Calculated properties

bare Si0.5Ge0.5(100), with buckled dimers (p(2×2)), one impact of a neutral 35 eV Ar atom, incident along the normal, aimed at a point 0.1 Å from the highest atom, which is Ge, on a line that passes 0.09 Å from Ge at the top and 1.84 Å from Ge 1.7 Å below the top, slab at 0 K
functional: r²SCAN molecular dynamics
remark: the slab is thin for this impact; one trajectory, not a mean
max. Ar depth relative to the highest host atom (positive below, negative above): -1.19 angstrom

hydroxylated monoclinic HfO2(-111), with 2.3 terminal OH, 2.3 bridging OH and 2.3 H2O per nm², one impact of a neutral 25 eV Ar atom, normal-incidence trajectory, lateral offset 1.16 Å from H (0.2 Å above top) and 1.18 Å from O (0.3 Å below top), T = 0 K
functional: r²SCAN molecular dynamics
remark: one trajectory, not a mean
max. Ar depth relative to the highest host atom (positive below, negative above): 1.48 angstrom
r_min(projectile–H) over the trajectory: 1.76 angstrom
r_min(projectile–Hf) over the trajectory: 1.96 angstrom
r_min(projectile–O) over the trajectory: 1.84 angstrom

free sheet of graphene, one impact of a neutral 15 eV Ar atom, normal incidence, aimed at a point 0.1 Å from the middle of the widest gap between the top atoms, trajectory passing 1.32 Å and 1.36 Å from two topmost C atoms, slab at 0 K
functional: r²SCAN molecular dynamics
remark: one trajectory, not a mean
max. Ar depth relative to the highest host atom (positive below, negative above): -1.19 angstrom
r_min(projectile–C) over the trajectory: 2.07 angstrom
maximum C recoil energy in the slab: 1.33 eV